N2H4/Rh(100) / r2SCAN+rVV10//rev-vdW-DF2 (remark: the same calculation in rev-vdW-DF2 missed its lab check) / ΔE_ads (negative for stable adsorption): -1.89 eV / formation energy referenced to gas-phase NH3 and H2: 0.16 eV
MoO2Br2 adsorbate on a tetragonal MoSi2(112) slab with Si termination and a pre-existing H adlayer of 7.3 atoms nm⁻², 1.24 nm² cell / rev-vdW-DF2 (remark: this method missed its lab check on clean surfaces; the surface itself rearranges; the layer rearranges into a higher form than its reference, and a lower one may exist) / ΔE_ads (negative for stable adsorption): -2.90 eV
Ni(CH2CHCH2)2 adsorbed on Ni/Si-terminated NiSi(111) precovered with 5.2 CH3 per nm², 1.16 nm² cell / r2SCAN+rVV10//rev-vdW-DF2 (remark: the same calculation in rev-vdW-DF2 missed its lab check on clean surfaces) / ΔE_ads (negative for stable adsorption): -0.55 eV
Al(CH3CH(CH2)CH3)3 adsorbed on Al/Ni-terminated NiAl(110) precovered with 2.4 Me-amd per nm², 1.64 nm² cell, Me-amd: N,N'-dimethylacetamidinate / optB88-vdW//rev-vdW-DF2 (remark: the same calculation in rev-vdW-DF2 missed its lab check on clean surfaces; it may split as it lands) / ΔE_ads (negative for stable adsorption): -1.12 eV
TiCl4 on Al-terminated Al3Ti(110) with 7.1 preadsorbed CH3 per nm², 1.4 nm² cell / optB88-vdW//rev-vdW-DF2 (remark: the same calculation in rev-vdW-DF2 missed its lab check on clean surfaces; the layer has a lower arrangement that the search missed; the layer is metastable) / ΔE_ads (negative for stable adsorption): -0.48 eV
RuO4 adsorbed on bare Pt(111), coverage 0.94 per nm², intact / vdW-DF2 (remark: the same calculation in r2SCAN+rVV10 missed its lab check) / binding energy to the surface (negative if bound): -1.59 eV
HI/Ru(0001) (methylcyclopentadienyl precoverage 1.9 nm⁻²), 1.59 nm² cell / RPBE//rev-vdW-DF2 (remark: the same calculation in rev-vdW-DF2 missed its lab check on clean surfaces) / ΔE_ads (negative for stable adsorption): -0.05 eV
Cl adatom on Al/Co-terminated CoAl(110) at an initial P coverage of 5.5 nm⁻², 0.91 nm² cell / optB88-vdW//rev-vdW-DF2 (remark: the same calculation in rev-vdW-DF2 missed its lab check on clean surfaces) / ΔE_ads (negative for stable adsorption): -2.80 eV / change in adsorption energy relative to the clean surface (positive = weaker binding): 0.95 eV
MoCl4* on Mo3Si(110) (Si-terminated) with 7.4 Cl per nm² pre-adsorbed, 1.35 nm² cell / r2SCAN+rVV10//rev-vdW-DF2 (remark: the same calculation in rev-vdW-DF2 missed its lab check on clean surfaces; the layer rearranges into a higher form than its reference, and a lower one may exist) / ΔE_ads (negative for stable adsorption): -0.35 eV
NH3 adsorbed on CH2CHCH2-precovered Ir(111) with 1.9 CH2CHCH2 per nm², 1.03 nm² cell / RPBE//rev-vdW-DF2 (remark: the same calculation in rev-vdW-DF2 missed its lab check on clean surfaces) / ΔE_ads (negative for stable adsorption): -0.40 eV / change in adsorption energy relative to the clean surface (positive = weaker binding): 0.34 eV
SiCl4* on CoSi2(111) (Si-terminated) with 9.0 Cl per nm² pre-adsorbed, 1.12 nm² cell / optB88-vdW//rev-vdW-DF2 (remark: the same calculation in rev-vdW-DF2 missed its lab check on clean surfaces; the surface itself rearranges; may include a further rebuilding of the surface) / ΔE_ads (negative for stable adsorption): -0.48 eV / change in adsorption energy relative to the clean surface (positive = weaker binding): 0.03 eV
SiH2Cl2 on Si-terminated NbSi2(10-12) with 7.8 preadsorbed CH3O per nm², 1.53 nm² cell / rev-vdW-DF2 (remark: this method missed its lab check on clean surfaces; the surface itself rearranges; an adsorbed state may be short-lived; it may split as it lands) / ΔE_ads (negative for stable adsorption): -0.28 eV
SiMe2(NMe2)2 adsorbed on fluorinated bixbyite Y2O3(111), with 3.1 bridging F per nm², coverage 0.52 per nm², intact / RPBE-D3//r2SCAN+rVV10 (remark: not checked against measurements) / binding energy to the surface (negative if bound): -1.19 eV
WCl5 on 2×1-reconstructed Si0.5Ge0.5(100) with both atoms of each dimer capped by one Cl, coverage 0.82 per nm², intact / HSE06-D3//r2SCAN+rVV10 (remark: not checked against measurements; one random arrangement of the alloy) / binding energy to the surface (negative if bound): -0.54 eV
NiCp(NO) adsorbed on Si-terminated NiSi2(111) precovered with 7.8 Cl per nm², 1.15 nm² cell / rev-vdW-DF2 (remark: this method missed its lab check on clean surfaces; an adsorbed state may be short-lived) / ΔE_ads (negative for stable adsorption): -0.32 eV
Ru(EtCp)2 adsorbed on bare wurtzite ZnO(10-10), coverage 0.54 per nm², intact / ωB97M-V//r2SCAN+rVV10 (remark: not checked against measurements) / binding energy to the surface (negative if bound): -1.45 eV